Crystal; Space group; Case; Method; Remark; Result
α-quartz silicon(IV) oxide; P3221, No. 154; interstitial N atom (N_i), spin magnetic moments of 0 and 1 μB in charge states -1 and -2, respectively, metastable in charge state -1; HISS; "a lower electronic state was found; one charge is never the lowest (negative U); one vibration describes it poorly; such values missed their lab check"; "Huang–Rhys factor for lattice relaxation after the charge-state change -2 → -1, evaluated in charge state -1 120; effective vibrational energy ħΩ of the charge -1 state along the -1/-2 configuration coordinate 26 meV; effective vibrational energy ħΩ of the charge -2 state along the -1/-2 configuration coordinate 38 meV; full width at half maximum of the emission band at 0 K for hole capture at charge -2 0.72 eV"
monoclinic hafnium dioxide; P21/c, No. 14; interstitial N atom (N_i), spin magnetic moments of 0 and 1 μB in charge states +1 and 0, respectively, metastable in charge state +1; DD-r2SCAN; "a lower electronic state was found; one vibration describes it poorly; from an extrapolated curve; such values missed their lab check"; Huang–Rhys factor for lattice relaxation after the charge-state change +1 → 0, evaluated in charge state 0 150
indium gallium zinc oxide; P2/m, No. 10; interstitial H atom paired with an O self-interstitial (H_i–O_i), no cation disorder, net spin moment 0 μB in charge state +1 and 1 μB in charge state 0, charge state +1 being a metastable configuration; hybrid DFT (HSE06); "a lower electronic state was found; one charge is never the lowest (negative U); one vibration describes it poorly; from an extrapolated curve; such values missed their lab check"; Huang–Rhys factor for lattice relaxation after the charge-state change +1 → 0, evaluated in charge state 0 120